compound; space group; experiment; method; remark; calculated band gap with spin-orbit coupling [eV]
SnSe; P63/mmc; SnSe (orthorhombic distorted rock salt): band gap 0.9 eV (300 K, indirect); DFT-HSE06; -; 0.00
Mg11Ir2; I-43m; -; DFT-r2SCAN; -; 0.00
LaAu6Ga4; P-6m2; -; DFT-r2SCAN; -; 0.00
PtCuAuZn; Pmmm; -; DFT-r2SCAN; -; 0.00
K2NpZr2S6; C2/m; -; r2SCAN+rVV10; -; 0.00
Pd2SbO6; P42/mnm; -; DFT-HSE06; -; 0.00
SrMgPtGa2; Imm2; -; DFT-r2SCAN; -; 0.00
Na4Pm3PuS8; R-3m; -; DFT-r2SCAN; 4f levels left out; 0.82
Ba3Ir4Ge4; I-43m; -; DFT-r2SCAN; -; 0.00
K2Cu2HfTe4; C2/m; -; DFT-HSE06; -; 0.00
Mg2Pt; I4/mcm; -; DFT-r2SCAN; -; 0.00
LaMgPt; P-62m; -; DFT-r2SCAN; -; 0.00
Ba2MgTaO6; Fm-3m; -; DFT-r2SCAN; -; 0.00
Hf4Sb3; I-43d; -; DFT-r2SCAN; -; 0.00
Pd9InSb2; P4/mmm; -; DFT-r2SCAN; -; 0.00
CaIr3Sn2; P6/mmm; -; DFT-r2SCAN; -; 0.00
Hf3Zr; Imm2; -; DFT-r2SCAN; -; 0.00
Mg3CrPt12; P4/mmm; -; DFT-r2SCAN; -; 0.00
Zr5Bi3; P63/mcm; -; DFT-r2SCAN; -; 0.00
YIrAl11; C2/m; -; DFT-r2SCAN; -; 0.00
Sr2Pd2Pt2P3; I-4m2; -; DFT-r2SCAN; -; 0.00
BiScS2; R-3m; -; DFT-HSE06; -; 0.00
KAg2SnBr8; P-1; -; r2SCAN+rVV10; -; 0.00
NaLiAg2Cl4; Pmn21; -; DFT-HSE06; -; 2.80